First-principles data

fluorinated monoclinic ZrO2(-111), with 18.0 F per nm², reaction Zr(NH2)3* + F* + NH3(g) → Zr(NH2)4* + HF(g) at a top Zr atom (originally bonded to 6 F; already out on the surface, 6.4 Å from its lattice site), in a rebuilt form of the surface, 1.33 nm² cell by ωB97M-V//r2SCAN+rVV10 (remark: not checked against measurements; a state may be metastable; includes a rearrangement of the surface; the surface has many rebuilt forms, and lower ones may exist; the surface is metastable, as it has a lower form) -> ligand uptake energy (negative = exothermic) 0.94 eV
α-AlF3(01-12) + 1 AlF3, reaction Al(CF3COO)2* + F* + CF3COOH(g) → Al(CF3COO)3* + HF(g) at the added Al atom (originally bonded to 5 F), 1.92 nm² cell by r2SCAN+rVV10 (remark: not checked against measurements; a state may be metastable) -> ligand uptake energy (negative = exothermic) 0.03 eV